Simulation summary

[PET-OMAD-S (machine-learned potential)] Zn2Hg4STe5 (P3m1): shear modulus (Hill average) = 14.04 GPa, Young's modulus (Hill average) = 38.15 GPa, elastic constant C11 = 67.09 GPa, elastic constant C12 = 32.55 GPa, elastic constant C13 = 31.32 GPa, elastic constant C33 = 79.87 GPa
[PET-OMAD-S (machine-learned potential)] Hf3ZrBi2P2 (P3m1): shear modulus (Hill average) = 59.75 GPa, Young's modulus (Hill average) = 153.0 GPa, elastic constant C11 = 167.9 GPa, elastic constant C12 = 73.22 GPa, elastic constant C13 = 99.49 GPa, elastic constant C33 = 168.1 GPa
[MACE-MPA-0 (machine-learned potential)] Hf1 In1 Mo1 N1 (P-3m1, trigonal): shear modulus (Hill average) = 62.24 GPa, Young's modulus (Hill average) = 161.4 GPa, elastic constant C11 = 207.1 GPa, elastic constant C12 = 80.32 GPa, elastic constant C13 = 96.83 GPa, elastic constant C33 = 234.7 GPa
[SevenNet-l3i5 (machine-learned potential)] Ca1 Cd1 H1 P1 (R-3m, rhombohedral): shear modulus (Hill average) = 27.09 GPa, Young's modulus (Hill average) = 68.79 GPa, elastic constant C11 = 90.05 GPa, elastic constant C12 = 36.32 GPa, elastic constant C13 = 31.18 GPa, elastic constant C33 = 73.41 GPa
[PET-OMAD-S (machine-learned potential)] Ga4 N1 P3 (Cm, monoclinic): shear modulus (Hill average) = 51.47 GPa, Young's modulus (Hill average) = 130.1 GPa, highest zone-centre vibration of the computed cell = 503.4 cm⁻¹, energy of mixing from GaN and GaP in the P63mc structure = 153.6 meV/atom, Poisson's ratio (Hill average) = 0.264, Vickers hardness (empirical estimate) = 7.772 GPa
[PET-OMAD-S (machine-learned potential)] As1 In4 N2 P1 (P-42m, tetragonal): shear modulus (Hill average) = 36.33 GPa, Young's modulus (Hill average) = 95.26 GPa, elastic constant C11 = 121.3 GPa, elastic constant C12 = 70.37 GPa, elastic constant C13 = 63.79 GPa, elastic constant C33 = 118.2 GPa
[PET-MAD-S 1.6 (machine-learned potential)] MgScZr2N (P4/mmm): shear modulus (Hill average) = 65.44 GPa, Young's modulus (Hill average) = 166.5 GPa, elastic constant C11 = 207.8 GPa, elastic constant C12 = 96.63 GPa, elastic constant C13 = 83.24 GPa, elastic constant C33 = 165.9 GPa
[PET-OMAD-S (machine-learned potential)] O3 Pt4 S1 (I-42m, tetragonal): shear modulus (Hill average) = 33.49 GPa, Young's modulus (Hill average) = 94.20 GPa, highest zone-centre vibration of the computed cell = 567.4 cm⁻¹, energy of mixing from PtS and PtO in the P42/mmc structure = 27.72 meV/atom, Poisson's ratio (Hill average) = 0.406, longitudinal speed of sound in a polycrystal = 4.062 km/s